Computed values

With DFT (r2SCAN), we obtain for Ni_i in Cs2K2O5Te (space group P4_2/mnm) (remark: with the framework broken) a Ni binding energy (one added atom) of -1.56 eV.